Calculated properties

We ran r2SCAN+rVV10 on P42/nmc-phase ZrO2 whose cation sites are 9.38% Ca and whose O sites are 4.69% vacant, the vacancies compensating the dopant (relaxed lattice parameters and positions (zero stress), one Zr29Ca3O61 SQS, no configurational averaging) and found that its average Bader charge of Ca is 1.59 e, its average Bader charge of Zr is 2.69 e and its average Bader charge of O is -1.36 e.

We ran transition-state theory on r2SCAN+rVV10 on the reaction Si-O + H2O → Si-OH + H-O of one molecule with one Si-O bond in amorphous phase of Si2N2O (representative scissile bond of 1.64 Å, attacked Si center bearing 1 O and 3 N, departing O 2-fold coordinated by Si with a bond angle of 114°) (remark: not checked against measurements; a learned potential made the glass; other bonds change too; includes the molecule's move from another atom, where it may react more easily; the attacked bond doesn't fully break; no tunnelling or back reaction) and found that its log10 of the pre-exponential factor in s⁻¹ at 25 °C, including the zero-point contribution is 14.7, its log10 rate coefficient (s⁻¹, molecule already at the bond, 400 °C) is -2.1, its log10 of the pre-exponential factor in s⁻¹ at 400 °C, including the zero-point contribution is 13.8, its log10 rate coefficient (s⁻¹, molecule already at the bond, 900 °C) is 4.5 and its log10 of the pre-exponential factor in s⁻¹ at 900 °C, including the zero-point contribution is 13.6.